{"compound": "zinc selenide", "system": "carbon substitutional on zinc (C_Zn), with the pure elements as reservoirs", "method": "HSE06", "remark": "not checked against measurements", "formation energy E_f of the defect with charge -2 for a Fermi level at the top of the valence band [eV]": 10.58}
{"compound": "H loss from CH3CH2CHC* to give CH3CHCHC* and H* on the Si-terminated (210) facet of HfSi (axis convention b < c < a)", "method": "r2SCAN+rVV10//rev-vdW-DF2", "remark": "the same calculation in rev-vdW-DF2 missed its lab check", "activation energy from the adsorbed reactant [eV]": 0.50}
{"compound": "a-InGaZnO4 (6.9 OH/nm²)", "system": "band of the O-H stretch of OH bonded to two Zn (mixed with the O-H stretch of OH bonded to Ga and In; one mode per cell) at the reacting site after the step O-H* + O-SiH3* → (O)2SiH2* + H2 (earlier: SiH3(NiPr2) binds at O-H and loses NiPr2 as HNiPr2), 1.2 nm² cell", "method": "PBEsol", "remark": "not checked against measurements; one small patch, and a learned potential made the glass; the product may have lower forms", "IR band intensity per simulation cell (electric field along the surface normal) [km/mol]": 20}
{"compound": "the reaction HCOOH* → CHOH* + O* on Ir(211) precovered with 1.6 hfac per nm²", "system": "1.82 nm² cell, hfac: hexafluoroacetylacetonate", "method": "harmonic transition-state theory on rev-vdW-DF2", "remark": "this method missed its lab check on clean surfaces' barriers; any barrier to entering the layer is left out", "log₁₀ of the reaction probability per gas-surface collision at 300 °C, without blocking by the layer": -0.7}
{"compound": "amorphous In-Zn oxide (In:Zn = 2:1)", "system": "O atom (bonded to 2 In and 2 Zn; 3.16 Å from the defect) at an O vacancy holding two H (charge +2; as one H on metal and a hydroxyl; the missing O was bonded to 4 In; nearest metals In at 1.9 Å, In at 2.0 Å, In at 2.4 Å, In at 2.6 Å and In at 3.3 Å)", "method": "r2SCAN", "remark": "not checked against measurements; a learned potential made the glass; includes a lasting rearrangement of the glass; without the cell's charged background, about 0.2 eV higher per unit of positive charge; with the core hole its sign may differ", "initial-state O 1s core-level binding energy shift relative to the O average in the defect-free film [eV]": -0.08, "initial-state oxygen 1s core-electron binding energy minus that of the same atom without the defect [eV]": 0.28}
{"compound": "acid hydrolysis of the Si–N bond in the silicon nitride cluster model SiF3-NHSiF3 by H3O⁺ in aqueous solution", "system": "3 further explicit waters, etchant at 1 mol/L, associative path", "method": "ωB97M-V/SMD//B3LYP-D4", "remark": "this method missed its lab check; probably too high, as the hydronium must stay beside the bond", "TS4 Gibbs energy ΔG referenced to the separate reactants at 25 °C (Si–N bond rupture) [kJ/mol]": 29.6, "G(product complex) − G(separated reactants) at 25 °C [kJ/mol]": 13.7}
{"compound": "m-zirconia", "system": "silver substitutional on zirconium (Ag_Zr), charge -2, spin 1/2, about C1 symmetry, nucleus: O with 2 Zr at 1.97 to 2.09 Å and 1 Ag at 2.08 Å, 2.08 Å from the atom with the most spin", "method": "r2SCAN on HSE06 geometries", "nuclear quadrupole coupling constant of ¹⁷O [MHz]": -3.06, "integrated spin magnetization in the atom's Voronoi volume [electrons]": 0.109}
{"compound": "α-Al2O3", "space_group": "R-3c", "system": "Cl on O's site next to F on O's site, charge +1, spin 1/2, about C1 symmetry, nucleus: O with 4 Al at 1.85 to 1.98 Å, 1.85 Å from the atom with the most spin", "method": "HSE06", "remark": "this charge is never the stable one", "Np↑ − Np↓ in the atom's PAW sphere [electrons]": 0.015}
{"compound": "Si in place of Hf paired with a vacancy of O at the 180° domain wall on (100) in polar orthorhombic (Pca21) Hf0.5Zr0.5O2", "system": "with the tetragonal pattern reversed and the polar layers in register, cations ordered in planes that alternate along c, charge 0, defect at (0, 0, 0) and (0.25, -0.25, 0.25) of the non-polar parent's cell, 3-fold O site, one defect per 51 Å² of wall, wall moving with oxygen crossing the cation plane", "method": "LDA on r2SCAN+rVV10 geometries", "remark": "not checked against measurements; the defect partly reverses its neighbours; the wall slides freely from some places; an upper bound", "overall DW propagation barrier across the defect site (easier direction) [eV]": 1.040, "ΔE_barrier for the DW to pass the defect, overall, harder direction [eV]": 1.127}
{"compound": "SiHCl3(ads) on TaSi2(10-12) (Si-term., 7.9 CH3O/nm² preadsorbed)", "system": "1.53 nm² cell", "method": "optB88-vdW//rev-vdW-DF2", "remark": "the same calculation in rev-vdW-DF2 missed its lab check on clean surfaces; the surface itself rearranges; the layer rearranges into a lower form than its reference; an adsorbed state may be short-lived; the layer has a lower arrangement that the search missed; the search may have missed a lower arrangement of the layer; may include a further rebuilding of the surface", "energy of adsorption (negative = exothermic) [eV]": -0.65}
{"compound": "bare W(110)", "system": "N atom (bonded to 2 C and Sn; one of 2 alike) of intact adsorbed Sn(NMe2)4, coverage 0.88 per nm²", "method": "r2SCAN ΔSCF on r2SCAN+rVV10 geometries", "remark": "not checked against measurements; at best metastable, as a reacted form is lower", "N 1s BE shift vs. N bonded to 2 C and Sn in Sn(NMe2)4(g) (WF of adsorbate-free surface added) [eV]": -0.91, "ΔEB(N 1s), initial-state part (vs. N bound to 2 C and Sn in gas-phase Sn(NMe2)4, adsorbate-free surface WF added) [eV]": 0.83, "final-state (screening) part of the N 1s shift (relative to N bonded to 2 C and Sn in gaseous Sn(NMe2)4, after adding the adsorbate-free surface's work function) [eV]": -1.74}
{"compound": "atomic I adsorbed on Si-terminated NbSi2(10-12) precovered with 7.8 CH3O per nm²", "system": "1.53 nm² cell", "method": "rev-vdW-DF2", "remark": "the surface itself rearranges", "net charge of the adsorbed species by Bader analysis [e]": -0.45, "ΔΦ_ads [eV]": 0.29, "highest adsorbate normal-mode frequency (harmonic approximation) [cm⁻¹]": 98}
{"compound": "SiMe3(NHSiMe3) adsorbed on amorphous HfO2 with 6.7 F per nm²", "system": "coverage 0.84 per nm², intact", "method": "r2SCAN+rVV10", "remark": "not checked against measurements; one small patch, and a learned potential made the glass; the surface is metastable, as it has a lower form", "adsorption energy, defined as E(adsorbate/surface) − E(surface) − E(free adsorbate) [eV]": -1.57}
{"compound": "gaseous InH2(NHtBu)", "system": "name: (tert-butylamido)dihydridoindium", "method": "G0W0@ωB97X-D3(BJ)//ωB97X-D3(BJ)", "remark": "not checked against measurements", "binding energy of occupied level 8, counted from the highest, with levels of like energy grouped [eV]": 14.5, "binding energy of occupied level 9, counted from the highest, with levels of like energy grouped [eV]": 15.3, "binding energy of occupied level 10, counted from the highest, with levels of like energy grouped [eV]": 15.9, "binding energy of occupied level 11, counted from the highest, with levels of like energy grouped [eV]": 18.2, "binding energy of occupied level 12, counted from the highest, with levels of like energy grouped [eV]": 22.3, "binding energy of occupied level 13, counted from the highest, with levels of like energy grouped [eV]": 23.2}
{"compound": "bare Co(0001) surface", "system": "C atom (bonded to N and 2 C, and to Co of the surface) of intact adsorbed benzotriazole, coverage 1.19 per nm²", "method": "r2SCAN on r2SCAN+rVV10 geometries", "Bader atomic charge q(C) in the electronic ground state [e]": 0.26, "Bader charge on C in the core-hole state, including the charge of the hole [e]": -0.88, "extra electrons in the adsorbate's Bader volumes with the core hole relative to the ground state (overestimate of charge transfer)": 0.89}
{"compound": "the gas-phase protolysis In(CH3)3 + H2O2 → In(CH3)2(OOH) + CH4", "method": "PW6B95-D3(BJ)//ωB97X-D3(BJ)", "remark": "the same calculation in ωB97M-V missed its lab check on activation energies", "H(TS) − H(separated reactants) at 298 K on the singlet (S = 0) surface [kJ/mol]": 29.0}